[HSE] monoclinic ZrO2 (P2_1/c), vanadium atom occupying a Zr lattice site, charge +2, spin 1/2, about C1 symmetry, nucleus: Zr with 7 O at 2.03 to 2.23 Å, 2.22 Å from the atom with the most spin (remark: hardly checked against measurements for such a metal; a lower, rearranged state exists; the isotropic part is numerically unsure by about 3 MHz; the isotropic part lacks core polarization): ⁹¹Zr Fermi contact term A_iso = 9.84 MHz
[r2SCAN on HSE06 geometries] HfZrO4 (Pc), Sc on Hf's site, polar orthorhombic phase, Hf and Zr in alternate (001) planes, charge 0, spin 1/2, about C1 symmetry, nucleus: Zr with 7 O at 2.02 to 2.27 Å, 2.27 Å from the atom with the most spin (remark: a lower, rearranged state exists; the isotropic part is numerically unsure by about 3 MHz; the isotropic part lacks core polarization; in a test radical the isotropic part was over 25% off the all-electron value): ⁹¹Zr Fermi contact term A_iso = 7.32 MHz